DFT results

Crystal; System; Functional; Remark; Initial-state O 1s binding-energy shift (relative to its element's mean in the defect-free film) [eV]; Initial-state O 1s binding-energy shift (relative to the same atom without the defect) [eV]
low-density non-crystalline InGaZnO4 (mass density 5.24 g/cm³); "O atom (bonded to 1 In and 2 Ga; 3.07 Å from the defect) at interstitial H (charge -1; as H on metal; nearest metals In at 1.8 Å, In at 1.9 Å, Zn at 2.6 Å, Ga at 2.8 Å and In at 3.4 Å)"; r2SCAN; "not checked against measurements; a learned potential made the glass; usually not the lowest form at this charge; includes a lasting rearrangement of the glass; without the cell's charged background, about 0.2 eV higher per unit of positive charge; with the core hole its sign may differ"; -0.62; -0.02